First-principles data

* intermetallic MgRhZn in Amm2: rev-vdW-DF2 theoretical band-gap energy 0.00 eV
* Sc₂SbBi in P6₃/mmc: SevenNet-l3i5 (machine-learned potential) (remark: without LO-TO splitting) highest optical phonon frequency at Γ 199 cm^-1
* tin mercury zinc sulfide (SnHg₃ZnS₅) in R3m: r²SCAN ΔEf -0.33 eV atom⁻¹
* NiSiGe in Pmn2₁, cell parameters taken from PtSiGe: OFR2 theoretical band-gap energy 0.00 eV
* InCuSe2 in R-3m: PBEsol frequency of the lowest Γ-point optical mode (negative values denote imaginary frequencies) 61.64 cm^-1
* calcium magnesium phosphide (CaMg₂P₂) in P3̄m1, -3.6% [0001] uniaxial strain: PBEsol mean atomic volume 20.7 Å^3/atom
* intermetallic LiZrIrSn in F4̄3m: MS2 ΔEf -0.83 eV atom⁻¹
* potassium zinc gallium selenide (KZn₂GaSe₄) in I4̄: M08-HX theoretical band-gap energy 3.93 eV
* SnSiO₄ in Cmmm, (010) in-plane biaxial strain of +2%: DD-RSH-CAM theoretical band-gap energy 4.91 eV
* barium iron lead oxide (Ba₃Fe₂PbO₉) in P3̄m1: PET-OMat-S (machine-learned potential) (remark: not the ground state) mean atomic volume 14.1 Å^3/atom
* intermetallic La₃Sn in I4/mmm: BEEF-vdW ΔEf -0.44 eV atom⁻¹
* Cd₂BeZnS₃Se in Pm: mBJ theoretical band-gap energy 2.55 eV